Simulation summary

When TiSiC2 in P6_3mc ((0001) biaxial strain, ε∥ = +2%, ε⊥ = 0) is calculated with PBE, the lowest optical phonon at the zone centre (negative if imaginary) is 109.4 cm⁻¹.

When In2CTe in R3m ((0001) biaxial strain, ε = +1%) is calculated with PBE, the lowest optical phonon at the zone centre (negative if imaginary) is 55.32 cm⁻¹.

We ran PET-OMat-S (machine-learned potential) on ReMoO6 in P2/m and found that its lowest optical phonon at the zone centre (negative if imaginary) is -179.4 cm⁻¹.

We ran PET-MAD-S 1.6 (machine-learned potential) on ordered HfS1.75Se0.25 in R3m and found that its lowest optical phonon at the zone centre (negative if imaginary) is 53.87 cm⁻¹.

We ran rigid-ion Morse (force field) on Mg4TiSiO8 in P3m1 and found that its lowest optical phonon at the zone centre (negative if imaginary) is 69.69 cm⁻¹.

We ran rigid-ion Morse (force field) on MgNiO2 in C2/m and found that its lowest optical phonon at the zone centre (negative if imaginary) is 153.8 cm⁻¹.

When W5Ta in Cmmm is calculated with PBE, the lowest optical phonon at the zone centre (negative if imaginary) is 65.51 cm⁻¹.

When Fe4Co3Pd in Im-3m is calculated with SevenNet-l3i5 (machine-learned potential), the lowest optical phonon at the zone centre (negative if imaginary) is -73.06 cm⁻¹.

We ran MACE-MPA-0+D3(BJ) (machine-learned potential) on Rb3Cl2I in P-6m2 and found that its lowest optical phonon at the zone centre (negative if imaginary) is 42.44 cm⁻¹.

We ran PBE+D4 on Hg2SeTe in R3m (on the lattice of Cd2SeTe) and found that its lowest optical phonon at the zone centre (negative if imaginary) is 11.64 cm⁻¹.

When Ga4Al3N3As4 in R3m is calculated with PET-MAD-S 1.6 (machine-learned potential), the lowest optical phonon at the zone centre (negative if imaginary) is 39.99 cm⁻¹.

We ran PBE on InBN2 in P-4m2 (+1.5% uniaxial deformation along [110]) and found that its lowest optical phonon at the zone centre (negative if imaginary) is 239.0 cm⁻¹.

When AgCoO2 in R-3m is calculated with PBEsol, the lowest optical phonon at the zone centre (negative if imaginary) is -55.67 cm⁻¹.

We ran r2SCAN on TiTaSi2 in P-6m2 and found that its lowest optical phonon at the zone centre (negative if imaginary) is 138.0 cm⁻¹.

We ran MACE-MPA-0+D3(BJ) (machine-learned potential) on KGaGeO4 in P6_3 and found that its lowest optical phonon at the zone centre (negative if imaginary) is -72.87 cm⁻¹.

When BaPbTi2O6 in Amm2 is calculated with PBEsol, the lowest optical phonon at the zone centre (negative if imaginary) is 54.04 cm⁻¹, the mean electronic relative permittivity is 6.587 and the long-wavelength refractive index (mean over directions) is 2.566.